attack by H2O2, with retention of its O–O bond, that ruptures the Al–O bond of an Al(OH)2(H2O)-OAl(OH)2(H2O) cluster representing Al2O3 in aqueous medium (3 additional explicit waters, etchant concentration 1 mol/L, via initial coordination of the entering group to the metal) was studied in DLPNO-CCSD(T)/CBS//B3LYP-D4 plus ωB97M-V/SMD solvation (remark: this method missed its lab check; includes the metal's uptake of water; the metal may hold too few waters; forms with a further bridge, which can be much lower, were left out), where its Gibbs energy of the reactant complex relative to the separated reactants (25 °C) equals 4.4 kJ/mol, its Gibbs energy of the first transition state relative to the separated reactants (Al-O forms, 25 °C) equals 6.0 kJ/mol, its Gibbs energy of the first intermediate relative to the separated reactants (with the bond whole and a new group other than water on the metal, 25 °C) equals 1.7 kJ/mol, its Gibbs energy of the second transition state relative to the separated reactants (H transfer, 25 °C) equals 29.9 kJ/mol, its Gibbs energy of the second intermediate relative to the separated reactants (with the bond whole and a new group other than water on the metal, 25 °C) equals 11.7 kJ/mol and its Gibbs energy of the third transition state relative to the separated reactants (Al-O breaks, 25 °C) equals 62.5 kJ/mol.
Within ωB97M-V/SMD//B3LYP-D4, Si–O bond cleavage in Si(OH)3-OPO(OH)2 (a cluster model of phosphosilicate glass) by OH⁻ in aqueous solution (explicit solvation by 3 further H2O, 1 mol dm⁻³ etchant, by an associative mechanism) (remark: this method missed its lab check) is found to have a Gibbs energy of the reactant complex relative to the separated reactants (25 °C) of -94.9 kJ/mol, a Gibbs energy of the first transition state relative to the separated reactants (Si-O forms and H transfer, 25 °C) of -45.3 kJ/mol, a Gibbs energy of the intermediate relative to the separated reactants (adduct, 25 °C) of -56.0 kJ/mol, a Gibbs energy of the second transition state relative to the separated reactants (Si-O breaks, 25 °C) of -53.6 kJ/mol and a Gibbs energy of the product complex relative to the separated reactants (25 °C) of -86.2 kJ/mol.